DFT results

According to HSE, a neutral H interstitial in Y2ScN3 (Cmc21) (36-atom cell) has a calculated largest eigenvalue gap in the neighborhood of the Fermi level of 1.630 eV and a calculated gap between the highest occupied and lowest unoccupied levels of 0.000 eV.